First-principles data

With mBJ, we obtain for monoclinic sodium carbonate (uniaxially strained by +2% along [001]) (remark: doubtful) a directional harmonic mean hole mass ⟨1/mh*⟩⁻¹ of 4.118 m0.
Calculations on SnSi3 (space group P-4m2) (+1% biaxial strain in the (110) plane) with GFN1-xTB (tight binding) yield an E(ε) − E(0) of 1.566 meV atom⁻¹ and a half-trace of the in-plane stress tensor (compression negative) of 1.032 GPa.